clean Si(100)-p(2×2) with buckled dimers, one impact of a neutral 35 eV Ar atom, at normal incidence, aiming point 0.1 Å from the highest Si atom, line of incidence 0.10 Å from surface Si and 1.82 Å from Si at a depth of 1.4 Å, substrate at 0 K | DFT-r2SCAN (remark: not checked against measurements; the slab is thin for this impact; not converged with the k-mesh; one trajectory, not a mean) | net energy change of the relaxed slab plus any departed species at rest, relative to the pristine slab and the free projectile 5.94 eV